Calculated properties

Calculations on Ti$_{2}$GeO$_{6}$ (P4$_{2}$/mnm, #136) with HSE06 yield an atomic volume of 10.0 Å³ per atom.